the reaction TiCpCl3* → Ti(cyclo[CCHCHCHCH])Cl3* + H* on Si-terminated C54-TiSi2(111) precovered with 3.7 N(CH3)2 per nm² (1.36 nm² cell) was studied in harmonic transition-state theory on RPBE//rev-vdW-DF2 (remark: the layer rearranges into a higher form than its reference, and a lower one may exist; may be too fast, as any rise to the separated fragments isn't counted; the reactant is unbound in this method, so this means little), where its lg(k_fwd/s⁻¹) at 200 °C equals -23.9, its lg(k_fwd/s⁻¹) at 300 °C equals -17.6 and its lg(k_fwd/s⁻¹) at 400 °C equals -13.2.